Calculations on CeAgCd (P63/mmc) with r2SCAN yield a maximum magnetic moment on an individual atom of 1.12 μ_B, a magnetic polarization J of 0.00 T, an absolute spin polarisation at the Fermi level of 0.00 % and a ferromagnetic stabilization energy relative to the lowest competing magnetic order of -4 meV per magnetic atom.
Calculations on Au₃YLa (P4/nmm) with r2SCAN yield a cell volume per atom of 23.4 A^3/atom.
Calculations on Ga₁₅La₁₆SbO₄₈ (R3̄) with the Bethe-Salpeter equation (on r2SCAN's bands) yield a BSE-calculated electron–hole binding energy of the lowest-lying spin-singlet exciton of 0.373 eV.
Calculations on NbTi₅O₁₂ (C2/m) with r2SCAN, quasi-harmonic to first order yield a direction-averaged linear expansion coefficient α_L(300 K) computed with the r2SCAN functional of 9.7 10⁻⁶/K, a mean α_L (r²SCAN, 300–1000 K) of 11.1 10⁻⁶/K, an average Grüneisen parameter at room temperature (r2SCAN) of 2.13, a (∂P/∂T)_V at room temperature (r2SCAN) of 6.39 MPa/K, a r2SCAN a-axis CTE at room temperature of 10.6 10⁻⁶/K and a linear thermal expansion coefficient along the b axis at room temperature (r2SCAN) of 7.8 10⁻⁶/K.
Calculations on SbO(PO4) (C2/c) with r2SCAN+rVV10 yield an enthalpy of formation of -1.98 eV/atom.
Calculations on the (011̄1) face of TaTiN (P3m1) with r2SCAN yield a r2SCAN-calculated energy of nondissociative adsorption of CO₂ of -2.39 eV.
With r2SCAN, we obtain for Zr₄SiC₃ (P6₃/mmc) a shear modulus μ of 134 GPa and a Young's modulus E of 324 GPa.
With HSE06, we obtain for TlCaBr3 (Cmcm) a computed bandgap energy of 4.53 eV.
Calculations on ZnIrTa (Cmcm) with r2SCAN yield an enthalpy of formation of -0.33 eV/atom.
Calculations on Bi12SnO20 (I23) with HSE06 with spin-orbit coupling where it matters, over all directions yield an effective mass of electrons of 0.99 m_e.
Calculations on La3CoO7 (Cmcm) with r2SCAN yield a total magnetic moment per atom of 0.18 Bohr magnetons per atom.
Calculations on Co on Cu's site in Cu2ZnSiSe2S2 (C2) with the study of a defect (r2SCAN, against HSE06's band edges) yield a defect formation energy (DFE) with E_F at the center of the band gap, under defect-favoring growth conditions of 1.10 eV.
Calculations on Sr2AgIn3 (Cm) with r2SCAN yield a total magnetic moment per atom of 0.00 Bohr magnetons per atom.
With the study of doping limits (r2SCAN+rVV10, against HSE06's band edges), we obtain for Hg₃Cu₂S₄ (P2₁/c) a p-type Fermi level limit above E_v of 0.23 eV, an n-type pinning energy below the CBM of 0.41 eV and a min(n-type doping limit below CBM, p-type doping limit above VBM) of 0.23 eV.
Calculations on PtRaSi₃ (I4mm) with r2SCAN yield a B_0 of 71 GPa.
With r2SCAN, we obtain for the (101) face of Ru₂MgLa₂ (C2/c) a specific surface energy of 0.91 J m⁻².